Calculated properties

[HISS + transition-state theory with a kT/h prefactor] Si dangling bond with three O back bonds near the interface of SiO2 on 4H-SiC{0001} polar faces, 4.6 Å into the amorphous SiO2 from interface 1, the Si face, (0001), of 4H-SiC against SiO2, total charge +1, reaction: Si-H + H on an anion → bare Si + H2 (remark: one path at one site in one model; the bonds that change differ from those named; the same calculation in HSE06 missed its lab check): log10 of the ZPE-corrected forward rate constant in s⁻¹ at 125 °C = -1.4, log10 of the ZPE-corrected forward rate constant in s⁻¹ at 400 °C = 4.7, log10 of the reverse-reaction rate per second with zero-point vibrational energy correction, 125 °C = 1.7, log10 of the reverse-reaction rate per second with zero-point vibrational energy correction, 400 °C = 6.5